Within hybrid DFT (HSE06), platinum cobalt oxide (PtCoO₂) [R-3m] (+2.4% biaxial strain in the (0001) plane) is found to have a DOS near EF (about ±0.2 eV) of 0.060 states/eV per atom, a strain energy of 17.55 meV atom⁻¹ and an average in-plane stress (tensile positive) of 10.91 GPa.
PdAgO2 [Pmmm] (+1% biaxial strain in the (001) plane) was studied in MACE-MPA-0 (machine-learned potential), where its strain energy equals 1.228 meV atom⁻¹ and its average in-plane stress (tensile positive) equals 1.421 GPa.